First-principles data

bulk wurtzite Al0.86B0.14N, ordered alloy with zigzag chains of the rarer cation, stress-free by r2SCAN+rVV10 (remark: not checked against measurements) → spontaneous polarization normal to (0001) (counted from the layered hexagonal structure) 138.1 μC/cm²